Calculated properties

Compound	System	Functional	Remark	Nuclear quadrupole coupling constant C_Q of ¹⁷O [MHz]
amorphous InGaZnO4 (cooled at 270 K/ps)	O atom (bonded to 1 In, 1 Ga and 2 Zn; 3.97 Å from the defect) at an O vacancy holding one H (charge -1; as H on metal; the missing O was bonded to 1 In, 1 Ga and 2 Zn; nearest metals Zn at 1.7 Å, Zn at 1.8 Å, Ga at 1.8 Å, In at 2.6 Å and Zn at 3.3 Å)	LAK on r²SCAN geometries	such values missed their lab check; a learned potential made the glass; it may ionize in a larger cell; metals trap two of the electrons, and in HSE06 such forms are almost never as stable as charge +1	2.73